Crystal  Space group  Case  Method  Remark  Formation energy [eV]
CaMg14Zr  P4/mmm  neutral Zr-on-Mg antisite (site 1 of 5), 32-atom cell, from the pure elements  r2SCAN-L  doubtful: it includes the strain energy of another functional's geometry  0.03
MgZn5S5Te  P3m1  neutral Zn vacancy (site 2 of 5), 48-atom cell, from the pure elements  LDA  doubtful: it includes the strain energy of another functional's geometry  2.99
BaCuLaS$_{2}$Se  Cmcm, no. 63  neutral Cu-on-S antisite defect, 36-atom supercell, referenced to the pure elements  HSE06  doubtful: it includes the strain energy of another functional's geometry  5.23
Pd$_{8}$Sc$_{2}$Te  P4/mmm, no. 123  neutral Pd-on-Sc antisite defect, 33-atom supercell, referenced to the pure elements  SG4  doubtful: it includes the strain energy of another functional's geometry  3.65
BaMo$_{6}$Te$_{8}$  R-3, no. 148  neutral interstitial C, 30-atom supercell, referenced to the pure elements  r2SCAN-L  doubtful: it includes the strain energy of another functional's geometry  2.58
In5GaP4Sb2  C222  neutral In-on-P antisite, 24-atom cell, from the pure elements  r2SCAN  -  2.10
Cd6STe5  C222  neutral Cd vacancy (next to 4 Te), 24-atom cell, from the pure elements  MACE-MPA-0 (machine-learned potential)  -  1.53
ordered In$_{0.125}$Ga$_{0.625}$Al$_{0.25}$P  Pm, no. 6  neutral interstitial H, 32-atom supercell, referenced to the pure elements  LDA  doubtful: it includes the strain energy of another functional's geometry  1.73
Ba$_{3}$MnO$_{9}$Ti$_{2}$  P-3m1, no. 164  neutral Ti-on-Ba antisite defect (site 1 of 2), 45-atom supercell, referenced to the pure elements  HSE06  doubtful: it includes the strain energy of another functional's geometry  3.55
PdTa$_{5}$W$_{4}$  P4/mmm, no. 123  neutral W monovacancy (8-fold site), 40-atom supercell, referenced to the pure elements  r2SCAN+SOC  doubtful: it includes the strain energy of another functional's geometry  3.41
Al$_{2}$CoCu$_{3}$Ti$_{2}$  Pm, no. 6  neutral Ti-on-Al antisite defect (5-fold site), 32-atom supercell, referenced to the pure elements  HSE06  doubtful: it includes the strain energy of another functional's geometry  0.27
PtS$_{5}$SeSn$_{2}$  -  neutral Sn monovacancy (next to 5 S and 1 Se) in a sheet, 27-atom supercell, referenced to the pure elements  MACE-MPA-0+D3(BJ) (machine-learned potential)  -  3.82
ordered W$_{0.5}$Mo$_{0.5}$S$_{1.25}$Te$_{0.75}$  P3m1, no. 156  neutral Te monovacancy (site 2 of 3), 48-atom supercell, referenced to the pure elements  r2SCAN+rVV10  -  1.95
Ga$_{3}$PdSr$_{3}$  P-1, no. 2  neutral Ga monovacancy (next to 1 Ga and 1 Pd), 28-atom supercell, referenced to the pure elements  r2SCAN  -  1.07
Al$_{5}$As$_{4}$InP$_{2}$  P1, no. 1  neutral In-on-Al antisite defect (site 4 of 5), 24-atom supercell, referenced to the pure elements  HSE06  doubtful: it includes the strain energy of another functional's geometry  0.67
IrSr$_{2}$Zn  R3m, no. 160  neutral Ir monovacancy, 28-atom supercell, referenced to the pure elements  r2SCAN  -  0.91
Hf5Mo5Ge6  P321  neutral Mo-on-Hf antisite (8-fold site), 32-atom cell, from the pure elements  PBEsol  -  0.85
CuMg$_{5}$Ni$_{2}$O$_{8}$  P4/mmm, no. 123  neutral Ni monovacancy (site 1 of 2), 32-atom supercell, referenced to the pure elements  PBEsol  doubtful  0.06
ordered Hf$_{0.5}$Zr$_{0.5}$NbN$_{2}$  P-6m2, no. 187  neutral Hf-on-Zr antisite defect, 32-atom supercell, referenced to the pure elements  r2SCAN  -  0.11
Ag$_{2}$BiCs$_{4}$P  Amm2, no. 38  neutral Bi self-interstitial, 32-atom supercell, referenced to the pure elements  SOGGA  doubtful: it includes the strain energy of another functional's geometry  0.68
GaSb$_{3}$Te$_{4}$Y$_{8}$  R-3m, no. 166  neutral Ga-on-Sb antisite defect, 32-atom supercell, referenced to the pure elements  PBEsol  -  1.45
Rh$_{2}$SnY  P6$_{3}$/mmc, no. 194  neutral Y monovacancy, 32-atom supercell, referenced to the pure elements  PET-OMAD-S (machine-learned potential)  -  4.62
Al$_{8}$Ni$_{6}$Zn  R-3, no. 148  neutral interstitial O, 60-atom supercell, referenced to the pure elements  SOGGA  doubtful: it includes the strain energy of another functional's geometry  -1.88
La$_{8}$Sn$_{5}$Te  I-4, no. 82  neutral La monovacancy (site 1 of 2), 28-atom supercell, referenced to the pure elements  PBEsol  -  2.39